{"formula": "H2NiO2", "sg": "P-3m1", "case": "N(O), biaxial ε∥ = +0.75% on (0001), 8.33% N", "xc": "LDA", "net spin magnetic moment per cell [μ_B]": 11, "maximum site-projected spin moment [μ_B]": 1.572}
{"formula": "In3Ga3Al2Sb8", "sg": "Cm", "xc": "PET-MAD-S 1.6 (machine-learned potential)", "volume [Å3/atom]": 31.3}
{"formula": "Hf3ZrC4", "sg": "Pmmm", "case": "neutral v(Hf) (site 1 of 2), periodic cell with 32 atoms", "xc": "r2SCAN", "DOS within ~0.4 eV of EF [states/eV per atom]": 0.241}
{"formula": "K3TaNb2O9", "sg": "P4mm", "case": "neutral v(O) (site 3 of 6), 30-atom supercell, referenced to the pure elements", "xc": "MACE-MPA-0+D3(BJ) (machine-learned potential)", "E_form [eV]": 4.97}
{"formula": "Ni2SbTe2", "sg": "P63/mmc", "case": "(11-20) surface, 7.8 Å film", "xc": "PBE", "mean nearest-neighbour distance [Å]": 2.501, "film thickness (nucleus to nucleus) [Å]": 5.886, "smallest interatomic separation [Å]": 2.460}
{"formula": "InGaAl3P2As3", "sg": "Cm", "xc": "PBE+D3(BJ)", "remark": "doubtful: it includes the strain energy of another functional's geometry", "formation energy [eV/atom]": -0.39}
{"formula": "Li2MgAg4Zn", "sg": "R-3m", "xc": "PET-OMAD-S (machine-learned potential)", "remark": "without LO-TO splitting", "highest Γ-point phonon frequency [cm-1]": 356}
{"formula": "MoSiC2", "sg": "P3m1", "xc": "PBE", "DOS within ~0.4 eV of EF [states/eV per atom]": 0.414}
{"formula": "rocksalt titanium carbide", "sg": "Fm-3m", "case": "(001) surface plane, slab thickness = 4.3 Å", "xc": "BLYP", "DOS within ~0.2 eV of EF [states/eV per atom]": 0.192}
{"formula": "Li3Ag", "sg": "Fm-3m", "case": "(110) surface plane, slab thickness = 11.3 Å", "xc": "PBE+D4", "work function φ [eV]": 3.27}
{"formula": "ScInGaAlS6", "sg": "Cm", "xc": "LDA", "remark": "doubtful: it includes the strain energy of another functional's geometry", "ΔH_mix relative to In2GaAlS6 (Cm) and Sc2GaAlS6 (Cm) [meV atom⁻¹]": 1.167}
{"formula": "protactinium diantimonide (PaSb2)", "case": "(100) film, around 9 angstroms thick, outermost antimony swapped out for arsenic", "xc": "HSEsol", "computed energy band gap [eV]": 0.44}
{"formula": "4H-silicon carbide", "sg": "P6_3mc", "case": "P(Si) (site 2 of 2), substituted fraction x = 1/16", "xc": "PBE+D3(BJ)", "remark": "doubtful: it includes the strain energy of another functional's geometry", "energy of substitution [eV]": 1.95}
{"formula": "vanadium diselenide (VSe2)", "case": "Ti(V) in a sheet, at an equibiaxial in-plane strain of +1.6%, 1 of every 12 replaced", "xc": "PBEsol", "remark": "not the ground state", "DOS within ~0.4 eV of EF [states/eV per atom]": 0.570, "spin polarisation in the vicinity of the Fermi level [%]": -0.05, "net spin magnetic moment per cell [μ_B]": 6.495, "maximum site-projected spin moment [μ_B]": 0.687}
{"formula": "TaVH", "sg": "Cm", "xc": "PET-OMat-S (machine-learned potential)", "bulk modulus B0 [GPa]": 175}
{"formula": "BiSb3Se3Te3", "sg": "Cm", "case": "sheet, 2-layer-thick film", "xc": "PBE0@PBE", "E_vac − E_VBM [eV]": 5.47}
{"formula": "NiFe", "sg": "Pmma", "case": "(001) surface plane, slab thickness = 4.3 Å", "xc": "PBEsol", "work function φ [eV]": 4.71}
{"formula": "Li5Bi", "sg": "R32", "case": "(10-10) surface plane, slab thickness = 9.1 Å", "xc": "PBE", "DOS within ~0.2 eV of EF [states/eV per atom]": 0.372}
{"formula": "ruthenium aluminide (RuAl)", "case": "(110) film, around 12 angstroms thick, outermost aluminum swapped out for zirconium", "xc": "PBE", "computed energy band gap [eV]": 0.00}
{"formula": "Sc5AlN6", "sg": "P2/m", "case": "neutral v(Sc) (site 2 of 3), periodic cell with 24 atoms", "xc": "SCAN", "remark": "doubtful: the moment doesn't fit the electron count, so bands are partly filled on this k-mesh", "net spin magnetic moment per cell [μ_B]": 1.951, "maximum site-projected spin moment [μ_B]": 0.461}
{"formula": "ScGa2AlN4", "sg": "P-42m", "case": "Si(Al), substituted fraction x = 1/4", "xc": "PW91", "remark": "doubtful: it includes the strain energy of another functional's geometry", "energy of substitution [eV]": 1.82}
{"formula": "HfZrN2", "sg": "P-6m2", "case": "(11-20) surface plane, slab thickness = 6.3 Å", "xc": "PBE", "specific surface energy [J/m2]": 2.39}
{"formula": "CaGe", "case": "(001) film, thickness: approx. 8 Å", "xc": "LDA", "work function φ [eV]": 3.75}
{"formula": "C14 HfAl2", "xc": "PBEsol", "DOS within ~0.4 eV of EF [states/eV per atom]": 0.357}